Simulation summary

compound	system	theory	remark	result
clean NiSi(010) slab (Miller indices referred to the Pnma cell with b shortest)	surface Ni atom (bonded to H and 5 Si, and to Ge of the adsorbate; 0.2 Å above the adsorbate-free surface's top heavy atom) beside intact adsorbed GeH4, coverage 0.89 per nm²	RPBE ΔSCF on r2SCAN+rVV10 geometries	its lab check passed, but had no case like this; the thin slab distorts; the surface is metastable, as it has a lower form; partly dissociated, with a bond stretched by over 18%; its calibration, in a metal, may not carry over; at best metastable, as a reacted form is lower	Ni 2p3/2 BE (vs. E$_F$, one-point calibration to experiment) 853.23 eV
clean NiAl(110)	surface Ni atom (bonded to 6 Al and 4 Ni, and to B of the adsorbate; 0.2 Å below the adsorbate-free surface's top heavy atom) beside intact adsorbed BH3, coverage 1.08 per nm²	PBEsol ΔSCF on r2SCAN+rVV10 geometries	its lab check passed, but had no case like this	Ni 2p3/2 BE (vs. E$_F$, one-point calibration to experiment) 852.76 eV; XPS chemical shift of Ni 2p3/2 from the substrate component -0.11 eV